Calculated properties

At the r2SCAN on HSE06 geometries level, Mg on Si's site next to O on C's site in 4H-SiC (P63mc) (4H polytype, charge -1, spin 1/2, on the hexagonal site of C and the quasi-cubic site of Si, about Cs symmetry, nucleus: C with 4 Si at 1.88 to 1.90 Å, 3.57 Å from the atom with the most spin) shows a net spin on the atom (in its Voronoi cell) of 0.003 electrons.
According to r2SCAN on HSE06 geometries, a vacancy of P next to interstitial H in zinc-blende InP (F-43m) (charge +1, spin 1/2, about Cs symmetry, nucleus: In with 4 P at 2.55 to 2.56 Å, 4.23 Å from the atom with the most spin, mean of 2 alike) (remark: this charge is never the stable one) has a net spin on the atom (in its Voronoi cell) of 0.018 electrons.
According to r2SCAN on HSE06 geometries, the F–Nb complex (F_O–Nb_Zr) in monoclinic ZrO₂ (P2₁/c) (charge +1, spin 1/2, on the O site with 3 Zr at a mean 2.09 Å, about C1 symmetry, nucleus: Zr with 7 O at 2.05 to 2.31 Å, 3.5 Å from the atom with the most spin) has a net spin on the atom (in its Voronoi cell) of 0.005 electrons.
At the HSE06 hybrid DFT level, the F–P complex (F_O–P_Si) in tetragonal ZrSiO₄ (I4₁/amd) (charge +1, spin 1/2, about Cs symmetry, nucleus: F with 2 Zr at 2.09 to 2.23 Å and 1 O at 2.40 Å, part of the defect, 2.65 Å from the atom with the most spin) (remark: this charge is never the stable one) shows a net spin on the atom (in its Voronoi cell) of 0.000 electrons.
According to PBEsol on HSE06 geometries, a substitutional Rh impurity at the Si site in β-Si₃N₄ (P6₃/m) (charge -2, spin 3/2, about Cs symmetry, nucleus: Si with 4 N at 1.64 to 1.76 Å, 3.08 Å from the atom with the most spin, mean of 2 alike) has a net spin on the atom (in its Voronoi cell) of 0.018 electrons.
According to DD-PBE0 on HSE06 geometries, the Mg–W complex (Mg_Hf–W_Hf) in HfZrO₄ (Pc) (polar orthorhombic phase, Hf and Zr in alternate (001) planes, charge -1, spin 1/2, about C1 symmetry, nucleus: Hf with 7 O at 2.03 to 2.26 Å, 3.81 Å from the atom with the most spin) has a net spin on the atom (in its Voronoi cell) of 0.003 electrons.
At the DD-PBE0 on HSE06 geometries level, the P–Y complex (P_Si–Y_Hf) in tetragonal HfSiO₄ (I4₁/amd) (charge -1, spin 1/2, about C1 symmetry, nucleus: Hf with 8 O at 2.08 to 2.28 Å, 3.45 Å from the atom with the most spin) (remark: this charge is never the stable one) shows a net spin on the atom (in its Voronoi cell) of 0.005 electrons.
According to PBEsol on HSE06 geometries, N on P's site next to interstitial H in zinc-blende GaP (F-43m) (charge 0, spin 1/2, about C3v symmetry, nucleus: P with 4 Ga at 2.36 Å, 9.97 Å from the atom with the most spin, mean of 3 alike) has a net spin on the atom (in its Voronoi cell) of 0.002 electrons.
According to PBEsol on HSE06 geometries, the Ba–W complex (Ba_Hf–W_Hf) in monoclinic HfO₂ (P2₁/c) (charge +1, spin 1/2, about C1 symmetry, nucleus: Hf with 7 O at 2.00 to 2.79 Å, 2.79 Å from the atom with the most spin) (remark: a lower, rearranged state exists) has a net spin on the atom (in its Voronoi cell) of -0.005 electrons.
According to r2SCAN on HSE06 geometries, the Mg–Si complex (Mg_C–Si_C) in cubic C (Fd-3m) (charge +1, spin 1/2, about Cs symmetry, nucleus: C with 3 C at 1.47 to 1.66 Å and 1 Mg at 1.82 Å, 2.97 Å from the atom with the most spin, mean of 2 alike) (remark: probably depends on the cell's size) has a net spin on the atom (in its Voronoi cell) of 0.036 electrons.
At the DD-PBE0 on HSE06 geometries level, interstitial Ca in diamond cubic Si (Fd-3m) (charge 0, spin 1, about C3v symmetry, nucleus: Si with 4 Si at 2.34 to 2.49 Å and 1 Ca at 2.82 Å, 2.82 Å from the atom with the most spin, mean of 3 alike) (remark: probably depends on the cell's size) shows a net spin on the atom (in its Voronoi cell) of 0.049 electrons.
According to r2SCAN on HSE06 geometries, the Y–Zr complex (Y_Al–Zr_Al) in sapphire (Al₂O₃) (charge -1, spin 1, about C1 symmetry, nucleus: Y with 6 O at 2.10 to 2.30 Å, part of the defect, 2.7 Å from the atom with the most spin) has a net spin on the atom (in its Voronoi cell) of 0.329 electrons.
According to r2SCAN on HSE06 geometries, Si on La's site next to a vacancy of La in hexagonal La2O3 (P-3m1) (charge -1, spin 1/2, about C1 symmetry, nucleus: La with 7 O at 2.35 to 2.67 Å, 2.49 Å from the atom with the most spin, mean of 2 alike) (remark: this charge is never the stable one) has a net spin on the atom (in its Voronoi cell) of -0.008 electrons.
According to r2SCAN on HSE06 geometries, a substitutional Sn impurity at the Y site in cubic Y₂O₃ (charge -2, spin 1/2, on the Y site with 6 O at a mean 2.28 Å, about C3 symmetry, nucleus: Sn with 3 O at 2.39 to 2.40 Å, part of the defect and with the most spin) (remark: this charge is never the stable one) has a net spin on the atom (in its Voronoi cell) of 0.422 electrons.
At the HSE06 hybrid DFT level, a substitutional Sc impurity at the Sn site in rutile SnO₂ (charge +1, spin 1, about C2v symmetry, nucleus: Sn with 6 O at 2.04 to 2.07 Å, 4.73 Å from the atom with the most spin, mean of 2 alike) shows a net spin on the atom (in its Voronoi cell) of 0.000 electrons.
According to HSE06 hybrid DFT, the B–F complex (B_Si–Fᵢ) in zinc-blende SiGe (an ordered alloy, charge -1, spin 1/2, about C3v symmetry, nucleus: Ge with 4 Si at 2.39 to 2.40 Å, 3.32 Å from the atom with the most spin, mean of 3 alike) (remark: this charge is never the stable one; probably depends on the cell's size) has a net spin on the atom (in its Voronoi cell) of 0.018 electrons, a net s spin on the atom (in its PAW sphere) of 0.004 electrons, a net p spin on the atom (in its PAW sphere) of -0.004 electrons and a net d spin on the atom (in its PAW sphere) of 0.004 electrons.
According to DD-PBE0 on HSE06 geometries, the Ca–Sc complex (Ca_Ga–Sc_Ga) in hexagonal GaN (charge 0, spin 1/2, about C1 symmetry, nucleus: Sc with 4 N at 2.01 to 2.08 Å, part of the defect, 4.9 Å from the atom with the most spin) has a net spin on the atom (in its Voronoi cell) of 0.000 electrons.
At the DD-PBE0 on HSE06 geometries level, the vacancy–H complex (V_Ge–Hᵢ) in diamond-cubic Ge (at the measured lattice, charge 0, spin 1/2, about Cs symmetry, nucleus: H with 1 Ge at 1.54 Å, part of the defect, 2.75 Å from the atom with the most spin) (remark: probably depends on the cell's size; sensitive to the k-mesh) shows a net spin on the atom (in its Voronoi cell) of 0.027 electrons.